compound  system  theory  remark  result
bare Cu(111)  reaction C2F3O2* → CF3* + CO2 at a full inhibitor layer of CF3COOH (bound by CF3COOH → C2O2F3* + ½ H2; 6.1 per nm²), 1.48 nm² cell  r²SCAN+rVV10  other bonds change too  interatomic C–C distance at the TS for a bond that breaks 2.15 Å; O-Cu interatomic distance at the TS geometry (shorter of two bonds broken in the reaction) 2.78 Å; longer of the two scissile O–Cu bond lengths in the TS geometry 2.92 Å; lower bound for the imaginary normal-mode frequency of the first-order saddle point 233 1/cm
Mo (110), bare  reaction C2H3O* → CH3* + CO* at a full inhibitor layer of acetic acid (bound by AcOH → C2H3O* + O* + ½ H2; 3.9 per nm²), surface cell area 1.54 nm²  r²SCAN+rVV10  -  interatomic C–C distance at the TS for a bond that breaks 2.16 Å; lower bound for the imaginary normal-mode frequency of the first-order saddle point 341 1/cm; ΔE_ZPE‡ -0.07 eV